| Crystal | Space group | System | Theory | Remark | Result |
|---|---|---|---|---|---|
| Ru(0001) slab with an ordered (2×2) overlayer of O adatoms in threefold hcp positions (¼ monolayer) | - | surface Ru atom (bonded to 9 Ru, and to N of the adsorbate; 1.1 Å below the adsorbate-free surface's top heavy atom; one of 2 alike) beside intact adsorbed SiH2(NMe2)2, areal coverage of 0.99 per square nanometer | RPBE ΔSCF on r2SCAN+rVV10 geometries | its lab check passed, but had no case like this; at best metastable, as a reacted form is lower; a bond of the surface opens | Ru 3d5/2 core-level binding energy (CLBE, Fermi-level reference, aligned to one measured peak) 279.74 eV; Ru 3d5/2 relative binding energy (substrate line set to zero) -0.26 eV |
| rutile (titanium dioxide) | - | substitutional Ir impurity at the Ti site, charge +3, spin 1, about D2h symmetry, nucleus: O with 1 Ir at 1.89 Å and 2 Ti at 2.10 Å, 1.89 Å from the atom with the most spin, mean of 2 alike | HSE06 | the ground state is unsure | smallest-magnitude principal value of the ¹⁷O hyperfine tensor -2.70 MHz; intermediate-magnitude principal value of the ¹⁷O hyperfine tensor -12.3 MHz; ¹⁷O principal hyperfine coupling constant (largest in magnitude) 41.0 MHz; core correction A1c to the ¹⁷O Fermi-contact hyperfine coupling -10.6 MHz |
| MgZnO2 | Pmc21 | Rh on Mg's site, an ordered alloy | HSE06 | - | zero-phonon line (ZPL) for electron capture at q = +1 2.08 eV; structural relaxation energy after a defect of charge +1 captures an electron 1.40 eV; mean phonon energy of the q → q − 1 electron-capture transition with q = +1 62 meV; lower-bound Huang-Rhys factor for capture of an electron by the defect with charge +1 22.7; classical electron capture barrier for charge state +1 0.08 eV |
| amorphous In-Ga-Zn oxide (In:Ga:Zn = 1:3:2) | - | Ga atom (bonded to 5 O; 1.99 Å from the defect) at an O vacancy with one H 3.9 Å away (charge -1; as H on metal; the missing O was bonded to 1 Ga and 3 Zn; the metals nearest to the vacant site are Ga at 1.6 Å, Zn at 1.6 Å, Ga at 2.0 Å, Ga at 3.2 Å and Ga at 3.3 Å) | r2SCAN | not checked against measurements; a learned potential made the glass; it may ionize in a larger cell; metals trap two of the electrons, and in HSE06 such forms are almost never as stable as charge +1; without the cell's charged background, about 0.2 eV higher per unit of positive charge; with the core hole its sign may differ | initial-state contribution to the Ga 1s binding energy shift from the average over Ga atoms in the defect-free film -0.22 eV; change in the atom's initial-state Ga 1s binding energy on introducing the defect -0.25 eV |
| TeO₂ in the amorphous state | - | reaction Te-O + HF → Te-F + H-O of one molecule with one Te-O bond, one representative site, d(Te–O) = 1.99 Å, ∠Te–O–Te = 126°, attacked Te bound to 4 O, leaving O to 2 Te | r2SCAN on r2SCAN+rVV10 geometries | the same calculation in r2SCAN+rVV10 missed its lab check on reaction energies; a learned potential made the glass; other bonds change too; the molecule splits at another bond first; the attacked bond doesn't fully break | E(product) − E(empty glass) − E(free molecule) 0.63 eV |
| wurtzite gallium nitride | #186 | defect pair of a substitutional Sc impurity at the Ga site and a substitutional Fe impurity at the Ga site, charge +1, spin 2, about C1 symmetry, nucleus: Ga with 4 N at 1.92 to 1.97 Å, 3.24 Å from the atom with the most spin | r2SCAN on HSE06 geometries | - | ⁶⁹Ga quadrupole coupling constant 13.7 MHz; net unpaired spin inside the atomic Voronoi polyhedron 0.015 electrons |
| oxygen vacancy in amorphous Sn–Zn–O (Sn:Zn = 1:1) | - | average over 3 sites, each O site surrounded by 1 Sn + 3 Zn | HSE06 | a learned potential made the glass; probably too shallow; leaves out levels buried in the valence band; some of its traps are shallow in r2SCAN, and may ionise in a larger cell | EKS − E_CBM for the filled defect level, q = 0 -1.36 eV |
| the reaction SiClN(C(CH3)(NCH(CH3)2))(CH(CH3)2)* → iPr-amd* + SiCl* on Ni/Si-terminated NiSi(010) (axes b < a < c) | - | iPr-amd: N,N'-diisopropylacetamidinate | harmonic transition-state theory on r2SCAN+rVV10//rev-vdW-DF2 | the same calculation in rev-vdW-DF2 missed its lab check on barriers; the surface itself rearranges | decadic logarithm of the forward rate coefficient in s⁻¹ at 200 °C 8.9; decadic logarithm of the forward rate coefficient in s⁻¹ at 300 °C 9.6; decadic logarithm of the forward rate coefficient in s⁻¹ at 400 °C 10.2; log₁₀(k_−1/s⁻¹), reverse step, per site with θ = 1 for each reacting adsorbate, T = 300 °C 1.8 |
| wurtzite AlN with Mg on 16.7% of the cation sites and Hf on 16.7% of the cation sites | - | (0001) film at -3% biaxial strain, one quasi-random Al32Mg8Hf8N48 cell, lowest unconstrained path found for polarization reversal in 48 formula units | r2SCAN+rVV10 | - | V‡ per cation site 22.24 Å^3; ratio of lattice constants c/a at the transition state 1.661; calculated band-gap energy (at the transition state) 2.57 eV |
| amorphous In-Zn oxide (In:Zn = 1:5) | - | O atom (bonded to 2 In and 3 Zn; 3.53 Å from the defect) at interstitial H (charge +1; as a hydroxyl; nearest metals Zn at 2.3 Å, Zn at 2.4 Å, Zn at 2.5 Å, Zn at 2.6 Å and Zn at 3.1 Å) | r2SCAN | such values missed their lab check; a learned potential made the glass; the sign means little, as η is near 1 | oxygen-17 quadrupolar coupling C_Q 1.16 MHz; electric field gradient asymmetry parameter 0.92 |
| amorphous In-Ga-Zn oxide (In:Ga:Zn = 10:1:1) | - | O atom (bonded to 1 In and 2 Ga at 1.87 to 2.07 Å), defect-free, quenched sample 6 | HSE06 on r2SCAN geometries | such values missed their lab check; a learned potential made the glass | oxygen-17 quadrupolar coupling C_Q 6.13 MHz |
| amorphous InGaO_x (In/Ga = 2/1) | - | O vacancy (charge +1; the missing O was bonded to 2 In and 1 Ga; nearest metals In at 2.0 Å, Ga at 2.0 Å, In at 2.0 Å, In at 3.5 Å and In at 3.9 Å) | r2SCAN | not checked against measurements; a learned potential made the glass; the structure isn't a minimum in HSE06; it may ionize in a larger cell; this form is never the stable one in HSE06 | square root of the second central moment of the full EPR spectrum due to In, Ga and H hyperfine interactions 262.0 mT; rms EPR linewidth ΔB_rms (whole pattern, In, Ga and H hyperfine structure, top-contributing nucleus left out) 170.4 mT; participation ratio (PR) of the spin density as a fraction of a roughly 180-atom cell 0.076 |
| reaction Hf(N(CH3)2)(NH3)(Cp)* → Hf(N(CH3)2)(Cp)* + NH3* on Hf/N-terminated HfN(100) | - | - | harmonic transition-state theory on optB88-vdW//rev-vdW-DF2 | the same calculation in rev-vdW-DF2 missed its lab check on barriers | decadic logarithm of the forward rate coefficient in s⁻¹ at 200 °C 11.0; decadic logarithm of the forward rate coefficient in s⁻¹ at 300 °C 11.4; decadic logarithm of the forward rate coefficient in s⁻¹ at 400 °C 11.7; log₁₀(k_−1/s⁻¹), reverse step, per site with θ = 1 for each reacting adsorbate, T = 300 °C 2.2 |
| amorphous In-Ga-Zn-O (In:Ga:Zn = 2:1:1) | - | In atom (with a share of the trapped electrons; neighbours O at 2.12, 2.16, 2.29 and 2.34 Å; nearest metal In at 3.02 Å; 2.07 Å from the defect) at an O vacancy holding one H (charge -1; as H on metal; the missing O was bonded to 2 In and 1 Ga; nearest metals In at 2.0 Å, In at 2.1 Å, Ga at 2.1 Å, Zn at 2.7 Å and Zn at 3.2 Å) | r2SCAN | a learned potential made the glass; it may ionize in a larger cell; metals trap two of the electrons, and in HSE06 such forms are almost never as stable as charge +1 | s-electron gain inside the atomic sphere vs. the same atom with no defect 0.19 |
| amorphous In-Ga-Zn oxide (In:Ga:Zn = 1:4:1) | - | 48 Ga atoms, defect-free, quenched sample 8 | HSE06 on r2SCAN geometries | such values missed their lab check; a learned potential made the glass | all-site mean magnitude of C_Q (eQV_zz/h) for ⁷¹Ga 17.1 MHz; mean absolute value of C_Q (eQV_zz/h) for ⁷¹Ga in the 30 GaO4 units 16.4 MHz; mean absolute value of C_Q (eQV_zz/h) for ⁷¹Ga in the 14 GaO5 units 16.6 MHz; mean absolute value of C_Q (eQV_zz/h) for ⁷¹Ga in the 4 GaO6 units 23.8 MHz |
| cubic zirconium carbide | #225 | dissolved Na, chemical potentials bounded by the elemental phases or spontaneous vacancy formation, competing compounds not considered | PBEsol on r2SCAN geometries | not checked against measurements | equilibrium interstitial diffusion activation energy Q in the Zr-rich limit, measured from its lowest-energy site 2.74 eV; equilibrium interstitial diffusion activation energy Q in the C-rich limit, measured from its lowest-energy site 3.71 eV |
| interstitial hydrogen close to the interface of o-Hf₀.₅Zr₀.₅O₂(100) with amorphous Al₂O₃ | - | 1.4 Å into the orthorhombic Hf0.5Zr0.5O2 from interface 1, bonded to 1 O + 1 Zr at charge +1, bonded to 2 Hf + 1 Zr at charge -2 | TASK | one site in one model; one charge is only metastable; the same calculation in HSE06 missed its lab check | (-1/-2) charge transition level above the VBM of orthorhombic Hf₀.₅Zr₀.₅O₂ 5.80 eV |
| hafnon (hafnium silicate) | - | defect pair of a H interstitial and a substitutional B impurity at the Si site, charge +1, spin 1/2, about C1 symmetry, nucleus: O with 1 B at 1.55 Å and 2 Hf at 2.33 to 2.46 Å, with the most spin | HSE06 | - | isotropic hyperfine parameter a for ¹⁷O -55.4 MHz; A_dip(¹⁷O) (A∥ = A_iso + 2A_dip) -127 MHz; ¹⁷O quadrupolar coupling constant CQ -13.1 MHz; asymmetry parameter η 0.56; net unpaired spin inside the atomic Voronoi polyhedron 0.843 electrons; atomic s spin population ρs (PAW sphere) 0.013 electrons |
| the reaction CH3CH2OH* → CH3CHOH* + H* on Mo(110) precovered with 8.9 Cl per nm² | - | 1.12 nm² cell | RPBE//rev-vdW-DF2 | the layer rearranges into a higher form than its reference, and a lower one may exist; only an estimate, as no saddle converged; it binds differently on the clean surface; the top lies below the separated reactants or products | difference in gas-referenced transition-state energy between the covered and clean surfaces (covered − clean) 1.60 eV |
| P42/nmc Hf₀.₅Zr₀.₅O₂ containing 1.56% uncompensated V_O per O site | - | in-plane lattice fixed to the polar phase's (111) plane at -2% biaxial strain, most stable orientation of this phase, one Hf₁₆Zr₁₆O₆₃ special quasirandom structure | PBEsol | the same calculation in r2SCAN+rVV10 missed its lab check; the tetragonal cell is distorted, and is tetragonal only on average | energy relative to the polar o-phase (Pca2_1) film 19.7 meV per formula unit |
| gaseous Cu(iPr-amd) | - | 10 Pa in 100 Pa of N2, iPr-amd: N,N'-diisopropylacetamidinate | unimolecular rate theory on ωB97M-V//PBE0-D3(BJ) | this method missed its lab check on main-group rates; the vapour is mostly oligomers, which may decompose faster; faster routes may be missing | log10 of the total one-step unimolecular decomposition rate by way of monomers in s⁻¹ (400 °C) -0.9 |
| tetragonal molybdenum disilicide | #139 | Cl trapped at a vacancy of Si, Cl coordination: 5 Mo + 9 Si, vacancy E_f included, Cl ref.: HCl with H₂ evolved, Si ref.: pure element | PBEsol on rescaled r2SCAN geometries | not checked against measurements; vacancy energies converge slowly with the cell's size in this crystal | E_sol (no ZPE) 4.29 eV; solution energy E_sol with r²SCAN ZPE 4.28 eV |
| wurtzite AlN | P63mc | B on Al's site next to a vacancy of Al, charge -3, C1 symmetry, local vibrational mode: the only one, mainly a stretch of N-B | RPBE at r2SCAN's lattice | the structure may be metastable in r2SCAN | harmonic frequency ω 966 cm⁻¹ |
| α-alumina | - | defect pair of a substitutional Zr impurity at the Al site and a substitutional Y impurity at the Al site, charge -1, spin 1, about C1 symmetry, nucleus: O with 2 Al at 1.74 to 1.83 Å, 1 Zr at 2.10 Å and 1 Y at 2.21 Å, 2.1 Å from the atom with the most spin | HSE06 | - | smallest-magnitude principal value of the ¹⁷O hyperfine tensor 1.40 MHz; intermediate-magnitude principal value of the ¹⁷O hyperfine tensor 2.55 MHz; ¹⁷O principal hyperfine coupling constant (largest in magnitude) 7.02 MHz; core correction A1c to the ¹⁷O Fermi-contact hyperfine coupling 1.01 MHz |